DFT results

* a free-standing (100) film of 6 cation layers cut from polar orthorhombic (Pca21) HfO2, polar axis c, 1×2 cell, bare, doped with 1 Be for Hf and 1 O vacancy per 51 Å² cell, dopants in the middle layers: LDA on r2SCAN+rVV10 geometries (remark: not checked against measurements; the doped film is only metastable; includes a rearrangement of a face) doping energy per Be atom, wurtzite BeO source and m-HfO$_{2}$ sink 2.109 eV per Be, size of the change in the vacuum-level discontinuity caused by doping 0.14 eV
* a free-standing (101) film of 6 cation layers cut from tetragonal (P42/nmc) ZrO2, indexed on a 3.6 × 3.6 × 5.2 Å cell, bare, doped with 1 Be for Zr and 1 O vacancy per 45 Å² cell, dopants in the second cation layer: PBEsol on r2SCAN+rVV10 geometries (remark: not checked against measurements; the doped film is only metastable) doping energy per Be atom, wurtzite BeO source and m-ZrO$_{2}$ sink 1.461 eV per Be, change in vacuum-level offset upon doping (face nearer the dopants minus far face) -0.85 eV